rev-vdW-DF2 gives MnMoIr6 (space group P-6m2) (spins parallel) a net magnetization of 0.30 μB/atom.
BEEF-vdW predicts that Zn2CrS4 (space group Ama2) has a net magnetization of 0.29 μB/atom.
DFT-PBEsol predicts that cubic Ba2FePbO6 (space group Fm-3m, no. 225) (remark: not the ground state) has a net magnetization of 0.34 μB/atom.
DFT-r2SCAN gives trigonal TiW2MoCo8 (space group P3m1, no. 156) a net magnetization of 1.17 μB/atom.
DFT-r2SCAN gives tetragonal MnCo2Ga3 (space group P4/mmm, no. 123) a net magnetization of 0.43 μB/atom.
HISS gives trigonal LaMnSbO6 (space group P312, no. 149) (+2% biaxial strain in the (0001) plane, other dimensions held) a net magnetization of 0.33 μB/atom.
TASK gives monoclinic NiCr2S4 (space group C2/m, no. 12) a net magnetization of 0.90 μB/atom.
r2SCAN+rVV10 gives monoclinic CoGeF4 (space group C2/c, no. 15) (at 3 GPa) a net magnetization of 0.50 μB/atom.
DFT-HSE06 gives Mn2AlB2 MAB phase (space group Cmmm, no. 65) (-2.4% biaxial strain in the (100) plane) a net magnetization of 0.20 μB/atom.
DFT-PBEsol predicts that NbCo8 (space group I4/mmm) (on the lattice of NbRu8) has a net magnetization of 1.30 μB/atom.
rSCAN gives hexagonal Co3Ni (space group P-6m2, no. 187) (+0.5% biaxial strain in the (0001) plane) a net magnetization of 1.47 μB/atom.
TM predicts that orthorhombic Fe3In2B2 (space group Cmmm, no. 65) (spins ferromagnetic) has a net magnetization of 0.65 μB/atom.